Computed values

| Crystal | Space group | Theory | Largest atomic moment [μB] | Magnetisation [T] | Size of the spin polarisation at Fermi level [%] | Lead of parallel spins over the best other order [meV per magnetic atom] |
|---|---|---|---|---|---|---|
| MoP$_4$RuV$_2$ | #7 | r²SCAN | 1.10 | 0.00 | 0.0 | -4.6 |